| Compound | Space group | System | Method | Theoretical min. direct gap [eV] |
|---|---|---|---|---|
| BaTlAs(11-20) surface | P3m1 | d_slab = 9.2 Å | HISS+SOC | 1.153 |